Rb₂Ag₂ThS₄ in C2/m, No. 12 by DFT-PBEsol => theoretical band gap 1.46 eV
PtN₂O₂ in R3̄m, No. 166, at 3 GPa by CAM-B3LYP+SOC => theoretical band gap 6.72 eV
HfNbV₄ in F4̄3m, No. 216 by WC => theoretical band gap 0.00 eV
Zn4SSe3 in P3m1, at 1.5 GPa by DFT-HSE06 => theoretical band gap 2.54 eV
Al₂Si₂O₇ in C2/m, No. 12 by TM => theoretical band gap 5.44 eV
Cd₃ZnS₂Te₂ in P3m1, No. 156, at 1.5 GPa by DFT-HSE06 => theoretical band gap 0.99 eV
TaNbRu₃Co₃ in P4mm, No. 99 by TM => theoretical band gap 0.00 eV
ScCuPtSn in F4̄3m, No. 216 by DFT-HSE06 => theoretical band gap 0.00 eV